Ta2N (P-31m), Cl trapped at a vacancy of N, the lowest of the inequivalent N sites by PBEsol on rescaled r2SCAN geometries (remark: not checked against measurements; the lowest interstitial has a host atom off its site, which may take a high barrier to reach) -> log10 of the vacancy concentration per host atom required to trap 50% of the Cl at 100 °C -32.6, log10 of the vacancy concentration per host atom required to trap 50% of the Cl at 400 °C -18.2, log10 of the vacancy concentration per host atom required to trap 50% of the Cl at 800 °C -11.5